Simulation summary

We ran r²SCAN on interstitial H near the interface of monoclinic ZrO2(001) on amorphous SiO2 (6.8 Å into the amorphous SiO2 from interface 2, bonded to 1 O at charge +1, bonded to 1 Si at charge -1) (remark: one site in one model; shallow levels aren't counted; its depth differs with its charge) and found that its stable charge with the Fermi level at the VBM of monoclinic ZrO2 is 1 e and its stable charge with the Fermi level at the CBM of monoclinic ZrO2 is -1 e.